Calculated properties

Calculations on a substrate-free ZrO2 film 6 cation layers thick, cut parallel to the (010) plane of the monoclinic P21/c crystal (27 Å² surface cell, 1 × (one O swapped for 2 Cl) on each of the top and bottom faces) with r2SCAN+rVV10 (remark: not checked against measurements) yield an average Bader charge on the cations of cation plane 1, counting inwards from the surface (mean of the two sides) of 2.55 e, an average Bader charge on the cations of cation plane 2, counting inwards from the surface (mean of the two sides) of 2.67 e and an average Bader charge on the cations of cation plane 3, counting inwards from the surface (mean of the two sides) of 2.67 e. With r2SCAN+rVV10, we obtain for a substrate-free HfO2 film 8 cation layers thick, cut parallel to the (011) plane of the monoclinic P21/c crystal (37 Å² surface cell, 1 × (one O swapped for 2 Cl) on each of the top and bottom faces) (remark: not checked against measurements) an average Bader charge on the cations of cation plane 1, counting inwards from the surface (mean of the two sides) of 2.59 e, an average Bader charge on the cations of cation plane 2, counting inwards from the surface (mean of the two sides) of 2.64 e, an average Bader charge on the cations of cation plane 3, counting inwards from the surface (mean of the two sides) of 2.65 e and an average Bader charge on the cations of cation plane 4, counting inwards from the surface (mean of the two sides) of 2.65 e. With r2SCAN+rVV10, we obtain for a freestanding (210)-oriented antipolar Pbca Hf0.5Zr0.5O2 thin film with a thickness of 12 cation layers (indexing cell: 10.0 × 5.2 × 5.1 Å, cation order: alternating Hf/Zr planes, adsorbates: none) (remark: not checked against measurements) a mean Bader charge of the cations in cation layer 1 from the higher-vacuum-level face of 2.58 e, a mean Bader charge of the cations in cation layer 2 from the higher-vacuum-level face of 2.66 e, a mean Bader charge of the cations in cation layer 3 from the higher-vacuum-level face of 2.67 e, a mean Bader charge of the cations in cation layer 4 from the higher-vacuum-level face of 2.67 e, a mean Bader charge of the cations in cation layer 5 from the higher-vacuum-level face of 2.67 e and a mean Bader charge of the cations in cation layer 6 from the higher-vacuum-level face of 2.67 e.